Simulation summary

compound, space group, system, theory, minimum direct energy gap Eg from HSE06-based G₀W₀ [eV], Eg^dir − Eg (HSE06+G0W0) [eV]
monoclinic diboron trisulfide (B2S3), C2, start: HSE06, G0W0 from HSE06, 4.91, 0.10